DFT results

crystal  symmetry  case  functional  remark  result
clean Ru(0001)  -  inhibitor layer of HCOOH (bound by HCOOH → CHO2* + ½ H2), A = 1.57 nm² per cell  RPBE//r2SCAN+rVV10  r2SCAN+rVV10 missed its lab check on layers' densities and losses  saturation coverage (until sites run out or further molecules gain over 1.2 eV less than the first) 7.6 molecules per nm²
H-covered Ge(001)-2×1  -  loss peak (mostly the symmetric Ge-H stretch of GeH2 bonded to two Ge) in the infrared difference spectrum (after less before, reacting groups only, field normal to the surface, 20 cm-1 line width) of the step H* + H* → H2(g) (with both atoms from the first of two neighbouring top atoms that aren't dimerised (GeH-H and GeH-H); each site atom also has an outer H), 2.6 nm² cell  r2SCAN+rVV10  the product may have lower forms  harmonic wavenumber 2074 cm-1
F interstitial in an amorphous In-Ga mixed oxide (In:Ga = 2:1 by moles of metal)  -  site where it relaxes to a fluoride ion in the -1 charge state, F coordinated to Ga (1.98 Å) and In (2.30 Å), Fermi level at the CBM, relative to ½F2  HSE  a learned potential made the glass; not checked against measurements; one site in one model  formation energy (charge -1) -2.90 eV
hydroxylated monoclinic HfO2(-111), with 2.3 terminal OH and 2.3 bridging OH per nm²  -  Cl atom (bonded to Cl, and to Hf of the surface) of intact adsorbed Cl2, coverage 0.76 per nm²  HSE06 ΔSCF on r2SCAN+rVV10 geometries  not checked against measurements; less sure, as electrons probably drifted into a level that the hole pulls down  core-level Cl 2p3/2 binding-energy shift (relative to Cl bonded to Cl in gaseous Cl2) -2.07 eV
amorphous SiO2 with 4.1×10¹⁴ OH/cm²  -  MoF6 adsorbed on a full inhibitor layer of butylphosphonic acid (bound by BuPO3H2 + OH* → PC4H10O3* + H2O; 3.4 per nm²), A = 1.45 nm² per cell  optB88-vdW//r2SCAN+rVV10  not checked against measurements; one patch of a glass that a learned potential made; the slab has a lower form  molecular adsorption energy (negative if bound) -0.92 eV
gaseous SnH2(OMe)2⁻  -  doublet, anion of: dihydridodimethoxotin  ωB97X-D3(BJ)  -  O-Sn-O angle 172 degrees
C (carbon)  Fd-3m  substitutional beryllium atom (Be_C), net magnetization 2 μB (q = 0), 1 μB (q = -1)  DD-r2SCAN  the spin is unsure; such values missed their lab check  vertical emission energy if radiative (electron capture at charge 0) 4.16 eV; vertical photoionization energy (electron release from charge -1) 4.69 eV; vertical emission energy if radiative (hole capture at charge -1) 0.90 eV; vertical photoionization energy (hole release from charge 0) 1.43 eV
the reaction AlH(CH3)2* → Al(CH3)2* + H* on Al-terminated θ-CuAl2(001) precovered with 21.9 Cu per nm²  -  1.46 nm² cell  rev-vdW-DF2  this method missed its lab check on clean surfaces' barriers; the surface itself rearranges; the layer rearranges into a lower form than its reference; it may split as it lands; the layer has a lower arrangement that the search missed; the barrier may be too high, as the path starts above the reactants' lowest state; counts from the reactant's rearranged layer; the layer is metastable; the top lies below the separated reactants or products  activation barrier from the adsorbed reactant 0.38 eV